First-principles data

Within LDA, nitrogen on the selenium site in B1 LaSe (1 of 16 replaced) is found to have a lattice constant a of 5.944 Å, a ⟨dNN⟩ (dopant site, 6-fold coordination) of 2.668 Å and a change in average atomic volume of -1.943 %.

Within MS2, the (100) surface plane of GaPO₄ in I4̄, tetragonal (10.0 Å thick layer) is found to have an ionization potential of 8.59 eV.

Within PBE, Ba3CaTi4O12 in Im-3m (remark: doubtful) is found to have a harmonic average of the effective mass of holes over crystal directions of 1.162 m_0.

Ba substituting for K in K2LiAgS2 in P-4m2 (1 in 8) was studied in revPBE+D3(BJ), where its calculated largest energy gap near the Fermi level equals 1.480 eV and its calculated HOMO-LUMO gap equals 0.000 eV.

Within LDA, a neutral O interstitial in NiSb2O4 in P42/mbc (28-atom cell) (remark: not the ground state) is found to have a net spin magnetic moment per cell of 8 Bohr magnetons and a highest spin moment of any atom of 1.529 Bohr magnetons.

The (010) surface plane of Ge₂N₂O in Cmc2₁, orthorhombic (11.6 Å thick layer) was studied in HSE06@PBE, where its calculated lowest direct bandgap equals 3.189 eV.

The (11-20) surface of Zn5S4Se in R3m (3.9 Å film) was studied in PBE, where its ionization potential equals 6.06 eV.

Within LDA, chlorine on the sulfur site in GeSiS₄ in I4̄, tetragonal (1 of 20 replaced) is found to have a net spin magnetic moment per cell of 1 Bohr magnetons and a highest spin moment of any atom of 0.391 Bohr magnetons.